formula  case  method  remark  result
As-doped HfS2 (P3̅m1), 5.56% As_S, 1.7×10²¹ cm⁻³  bulk layered material, ordered neutral dopants, lattice constants fixed at pristine r2SCAN+rVV10 values, SOC neglected  r²SCAN on r²SCAN+rVV10 geometries  not checked against measurements; its carriers are neither clearly free nor bound; the valence band edge is ill-defined  calculated mean energy of the in-gap impurity band above the valence band maximum 0.22 eV; calculated E_min − E_VBM for the impurity band in the gap -0.03 eV; calculated highest energy of the in-gap dopant band relative to the VB edge 0.54 eV; occupied fraction of the impurity-derived gap states 63 %; percentage arsenic character of the dopant-induced band in the gap 29 %; weight of the in-gap impurity band on the neighbors of As 17 %
SiGe:S (F-43m, N_S = 7.3×10²⁰ cm⁻³, 3.12% of Ge sites)  chemically ordered alloy, ordered neutral dopants, lattice constants fixed at pristine r2SCAN values, dopant site symmetry -43m, SOC neglected  LAK on r²SCAN geometries  not checked against measurements; another form is close in energy, and other methods may prefer it; its carriers are neither clearly free nor bound  calculated mean energy of the in-gap impurity band above the valence band maximum 1.01 eV; calculated E_min − E_VBM for the impurity band in the gap 0.57 eV; calculated highest energy of the in-gap dopant band relative to the VB edge 1.17 eV; occupied fraction of the impurity-derived gap states 95 %; percentage sulfur character of the dopant-induced band in the gap 15 %; weight of the in-gap impurity band on the neighbors of S 38 %
monoclinic β-Ga2O3 (C2/m) with 4.17% of the Ga atoms replaced by P (1.6×10²¹ cm⁻³)  charge-neutral periodic doping, site bonded to 4 oxygen atoms, cell fixed to the undoped r2SCAN lattice, dopant site symmetry m, no spin-orbit interaction  r²SCAN  not checked against measurements; another form is close in energy, and other methods may prefer it  calculated mean energy of the in-gap impurity band above the valence band maximum 2.42 eV; calculated E_min − E_VBM for the impurity band in the gap 2.08 eV; calculated highest energy of the in-gap dopant band relative to the VB edge 2.50 eV; occupied fraction of the impurity-derived gap states 100 %; percentage phosphorus character of the dopant-induced band in the gap 33 %; weight of the in-gap impurity band on the neighbors of P 44 %
Zn2SnO4 (P4122) with Sb on 3.12% of the Zn sites (7.7×10²⁰ cm⁻³)  periodic array of neutral dopants, site beside 4 O, at the undoped r2SCAN lattice, site symmetry 2, no spin-orbit coupling  r²SCAN  not checked against measurements  calculated mean energy of the in-gap impurity band above the valence band maximum 0.96 eV; calculated E_min − E_VBM for the impurity band in the gap 0.71 eV; calculated highest energy of the in-gap dopant band relative to the VB edge 1.02 eV; occupied fraction of the impurity-derived gap states 100 %; percentage antimony character of the dopant-induced band in the gap 27 %; weight of the in-gap impurity band on the neighbors of Sb 47 %
Fd-3m diamond doped to a level of 2.8×10²¹/cm³ by replacing 1.56% of its C with Te  ordered neutral dopants, r2SCAN lattice parameters of the pristine host, site symmetry 3m, spin-orbit coupling neglected  r²SCAN  not checked against measurements; another form is close in energy, and other methods may prefer it  calculated mean energy of the in-gap impurity band above the valence band maximum 3.64 eV; calculated E_min − E_VBM for the impurity band in the gap 3.16 eV; calculated highest energy of the in-gap dopant band relative to the VB edge 3.87 eV; occupied fraction of the impurity-derived gap states 100 %; percentage tellurium character of the dopant-induced band in the gap 35 %; weight of the in-gap impurity band on the neighbors of Te 32 %
heavily S-doped 4H-SiC (P6_3mc) with 6.25% substitution on the Si sublattice (3.0×10²¹ cm⁻³)  uncharged dopants in a regular array, each on a quasi-cubic site next to 4 carbon atoms, r2SCAN lattice as before doping, mirror-only site symmetry, SOC ignored  HSE06 on r²SCAN geometries  not checked against measurements  calculated mean energy of the in-gap impurity band above the valence band maximum 1.51 eV; calculated E_min − E_VBM for the impurity band in the gap 0.47 eV; calculated highest energy of the in-gap dopant band relative to the VB edge 2.04 eV; occupied fraction of the impurity-derived gap states 100 %; percentage sulfur character of the dopant-induced band in the gap 27 %; weight of the in-gap impurity band on the neighbors of S 44 %
Si (Fd-3m) doped with 1.56 at.% substitutional S (7.7×10²⁰ cm⁻³)  periodic dopants in the neutral charge state, lattice vectors of the r2SCAN-relaxed undoped host, spin-orbit effects omitted  r²SCAN  not checked against measurements; its carriers are neither clearly free nor bound  calculated mean energy of the in-gap impurity band above the valence band maximum 0.80 eV; calculated E_min − E_VBM for the impurity band in the gap 0.37 eV; calculated highest energy of the in-gap dopant band relative to the VB edge 0.97 eV; occupied fraction of the impurity-derived gap states 89 %; percentage sulfur character of the dopant-induced band in the gap 14 %; weight of the in-gap impurity band on the neighbors of S 35 %